| Formula | Case | Method | Shortest Al-Ni distance [Å] | Shortest Al-Al distance [Å] | Expansion normal to the boundary, relative to the clean one [Å] |
|---|---|---|---|---|---|
| substitutional Al on the Ni site at the Σ5(310)[001] symmetric tilt grain boundary of CsCl-type NiAl | 1.29 solute atoms per nm² | r2SCAN | 2.24 | 2.63 | 0.04 |